We ran DD-PBE0 on HSE06 geometries on Sn on Hf's site in monoclinic HfO2 in P21/c (charge -1, spin 1/2, about C1 symmetry, nucleus: Hf with 7 O at 2.06 to 2.23 Å, 4.0 Å from the atom with the most spin, mean of 2 alike) (remark: this charge is never the stable one; the isotropic part lacks core polarization) and found that its A_iso(¹⁷⁷Hf) is 7.11 MHz and its dipolar ¹⁷⁷Hf hyperfine coupling constant T (A∥ = a_iso + 2T) is 0.76 MHz.